First-principles data

CrW (Cmmm) was studied in PET-OMat-S (machine-learned potential), where its Hill shear modulus equals 123.8 GPa, its Young's modulus (Voigt–Reuss–Hill average) equals 319.0 GPa, its Poisson's ratio (Voigt–Reuss–Hill average) equals 0.289, its longitudinal sound velocity vl (polycrystalline) equals 5.478 km s⁻¹, its S-wave velocity of the polycrystalline material equals 2.985 km s⁻¹ and its θD from elastic constants equals 410.3 K.
ScAl₂BN₄ (Pm) was studied in DFT-PBE, where its avg. NN distance at the Sc site (4 neighbors) equals 2.051 Å.
ε-iron was studied in PET-MAD-S 1.6 (machine-learned potential), where its compression modulus equals 268 GPa. In the lab, Fe (bcc, Im-3m) shows a bulk modulus of 169.8 GPa.
Within DFT-PBE, PtCoSi (F4̄3m) is found to have a compression modulus of 200 GPa.